Computed values

Hg3S2Se [P3m1], (11-20) surface, 8.4 Å film by r2SCAN+D4 (remark: doubtful: the cells may differ in a second way, such as a distortion that only some of them made, so their differences needn't come from the stated change) => IP 5.67 eV
Zn6S3Se2Te [#156], neutral Te-on-Zn antisite (Te_Zn) (site 4 of 6), 36-site supercell by DFT-HSE06 => average outward breathing displacement of the defect's nearest neighbours 0.310 angstrom, displacement d_max of the most displaced host atom 0.476 angstrom
SrNiSi [P213], (001) surface, 9.4 Å film by DFT-HSE06 => density of states within about 0.2 eV of the Fermi energy 0.465 states/eV per atom
MoTiW2S8 [#156], substitutional Bi impurity at the Mo site (Bi_Mo), sublattice concentration 1/4 by DFT (LDA) (remark: doubtful: it includes the strain energy of another functional's geometry) => substitution energy 6.79 eV
Cs3Bi3S3Te2Se [Cm] by DFT-HSE06 => bulk modulus B 28 GPa
TaSr2NO3 [#63] by BLYP => calculated largest gap near EF 1.126 eV, calculated gap between the highest occupied and lowest unoccupied levels 1.126 eV
Al8CuTi3 [#44], neutral vacancy on the Ti sublattice (V_Ti) (site 2 of 3), 24-site supercell by DFT (LDA) => density of states within about 0.4 eV of the Fermi energy 0.504 states/eV per atom
Th2S3-type Ti2O3 by DFT-HSE06 => calculated largest gap near EF 1.832 eV, calculated gap between the highest occupied and lowest unoccupied levels 0.958 eV [expt.: Ti2O3 (α, R-3c): band gap = 0.1 eV (approximate value)]
CrGaSe3 [P21/m], sheet, 2 layers by DFT-HSE06 => net spin moment 0.60 μ_B/atom
Al3AuRu2 [#123], (110) surface plane, d_slab = 4.3 Å by DFT-PBEsol => surface energy σ 2.03 J m⁻²
TaSi6C7 [#160] by SOGGA11 => density of states within about 0.4 eV of the Fermi energy 0.158 states/eV per atom
MoMn2Al, (110) film, about 8 Å thick, with In for the outermost Al by DFT (LDA) => density of states within about 0.2 eV of the Fermi energy 0.872 states/eV per atom, DOS spin polarization near EF -33.47 %, largest on-site spin moment 1.708 μ_B
YZrCo2 [P4/mmm], W substituting for Zr, 1 in 8 by DFT-PBEsol => substitution energy 1.28 eV
Cu3PtYLa3 [#25] by vdW-DF2 => density of states within about 0.4 eV of the Fermi energy 1.008 states/eV per atom, energy relative to the composition-weighted average of Y4PtCu3 and La4PtCu3 in their Pmm2 forms 10.68 meV/atom
Ga2Sr3P4 [#15], substitutional Ge impurity at the Ga site (Ge_Ga), sublattice concentration 1/8 by DFT-r2SCAN => unit-cell parameter a 13.21 angstrom, lattice constant b 10.27 angstrom, c-axis length 6.643 angstrom, average nearest-neighbor distance at the 4-coordinate dopant site 2.449 angstrom, relative variation of the volume per atom 0.292 %
Zn2GeO4 [#148], substitutional Bi impurity at the Ge site (Bi_Ge), sublattice concentration 1/6 by DFT (LDA) (remark: doubtful: it includes the strain energy of another functional's geometry) => substitution energy 3.77 eV
Cu5S4 [I-42m] by DFT-PBEsol => unit-cell parameter a 5.225 angstrom, c-axis length 10.51 angstrom
Mo4W2Ta [#107], (110) surface plane, d_slab = 8.9 Å by DFT-r2SCAN => work function Φ 4.68 eV
Hg2AgBSe4 [#82], substitutional Sb impurity at the Hg site (Sb_Hg) (site 1 of 2), sublattice concentration 1/8 by DFT-PBEsol (remark: doubtful) => substitution energy 1.25 eV
Sc2SrO4 [#63] by DFT-PBEsol => electron effective mass m* 0.74 m0
Mn3IrSi [P213] by DFT-r2SCAN => net spin moment 2.38 μ_B/atom
TaAsTe [Immm], (100) surface, 5.4 Å film by vdW-DF-C09 => work function Φ 4.60 eV
AgBrCl, neutral vacancy on the Br sublattice (V_Br) in a sheet, 36-site supercell by DFT-r2SCAN => geometric thickness (center to center of the outermost atoms) 3.269 angstrom, average outward breathing displacement of the defect's nearest neighbours 0.253 angstrom, displacement d_max of the most displaced host atom 0.361 angstrom
AlIn2Zr3 [#123] by HSE03 => density of states within about 0.4 eV of the Fermi energy 0.560 states/eV per atom